compound	space group	case	theory	result
HgInS2	P63/mmc, no. 194	-	DFT (PBEsol)	average DOS within approximately ±0.2 eV of the Fermi level 0.258 states/eV per atom
Hf2KLaO6	Fm-3m, no. 225	at 12 GPa	WC	calculated lowest direct bandgap 3.166 eV